Computed values

* ordered AgIn$_{0.5}$Ga$_{0.5}$TeSe [C2, monoclinic], V$_{\mathrm{Se}}$ defect, optimal growth conditions for forming the defect: r2SCAN+rVV10 with HSE06 band edges formation energy with Fermi level at valence band top (charge +2) 1.17 eV, formation energy with Fermi level at valence band top (charge +1) 2.21 eV, formation energy with Fermi level at valence band top (charge 0) 1.70 eV, formation energy with Fermi level at valence band top (charge -1) 2.71 eV, formation energy with Fermi level at valence band top (charge -2) 3.92 eV